DFT results

Task: estimate the r²SCAN+U+rVV10 result for CuAgCs2Br4Cl2 in I4/mmm, No. 139.
Answer: magnitude of the Br quadrupole coupling constant 367 MHz, highest Br NQR frequency 183 MHz, V_zz at the Cl nucleus 16.2 ×10²¹ V/m², electric field gradient asymmetry η at the chlorine nucleus 0.00, magnitude of the Cl quadrupole coupling constant 32.1 MHz and highest Cl NQR frequency 16.0 MHz